First-principles data

SnCO$_4$ (P4/nbm) / DFT-LDA / calculated band-gap energy 0.00 eV
WHfS$_4$ (P$\bar{3}$m1) / PBE+D3(BJ) / calculated band-gap energy 0.00 eV
TiSiC2 (R3m) / GGA-PBE / calculated band-gap energy 1.27 eV
rutile TiO$_2$, +4.5% strain applied along the [110] axis / HSE / calculated band-gap energy 3.29 eV; vs measured: unstrained TiO2 (rutile, P42/mnm): band gap 3.0 eV (direct)
FeAl$_2$F$_9$ (P$\bar{3}$m1), (0001)-plane biaxial strain: +1% / DFT-LDA / calculated band-gap energy 2.02 eV
TiNiSi (F-43m) / PW91 / calculated band-gap energy 0.80 eV
InGa$_2$P$_3$ (Imm2), (001)-plane biaxial strain: +1% / HSE06@PBE / calculated band-gap energy 2.03 eV
Hf$_5$TiC$_2$N$_4$ (P$\bar{3}$m1) / GGA-PBEsol / calculated band-gap energy 0.00 eV